At the PBE+D3 level, the (10-10) surface of wurtzite AlN (space group P63mc) (8.1 Å film) shows an electron affinity (EA) of 3.07 eV. Measurements on AlN (wurtzite, P63mc) find an electron affinity of 1.9 eV (298 K).

According to MACE-MPA-0 (machine-learned potential), Zn5CdS2Se4 (space group R3) has a mean atomic volume of 23.5 A^3/atom.

According to DFT (LDA), P substituting for Si (site 5 of 5) in Sn2GeSi5 (space group R3m) (1 in 20) (remark: doubtful) has a total magnetization of the cell of 0.000 μ_B and a highest spin magnetic moment among all atomic sites of 0.000 μ_B.

According to PBE+D3(BJ), a neutral native S interstitial (S_{i}) in trigonal Cd3Zn3S2Te4 (space group P3m1, no. 156) (36-atom cell, from the pure elements) (remark: doubtful: it includes the strain energy of another functional's geometry) has an E_f of 0.96 eV.